r2SCAN+rVV10 predicts that an unsupported 2-cation-layer (111) slab cleaved from ferroelectric o-HfO2 (Pca21) (polar direction c, 45 Å² surface cell with 1 F⁻ attached to the positive face and 1 O exchanged for F on the negative face) (remark: not checked against measurements) has an average M–F_2c bond length on the negative polar face of 2.16 Å, an average Bader charge of F bonded to 2 cations at the negative polar face of -0.78 e, an average M–O_2c bond length on the negative polar face of 1.99 Å, an average Bader charge of O bonded to 2 cations at the negative polar face of -1.26 e, an average M–O_3c bond length on the negative polar face of 2.14 Å and an average Bader charge of O bonded to 3 cations at the negative polar face of -1.33 e.